Computed values

crystal & case & theory & remark & initial-state average ICOHP of the back bonds to N left unbroken, for surface Ga that gains 1 added Br neighbours [eV] & average Ga-N back-bond ICOHP after surface modification (unbroken bonds, surface Ga with 1 added Br) [eV] \\
\hline
GaN(10-10), with one OH on each top Ga and one H on each top N, after replacing 2.0 OH per nm² by Br & 0.99 nm² cell & r²SCAN+rVV10 & from a provisional projection & -5.52 & -5.58 \\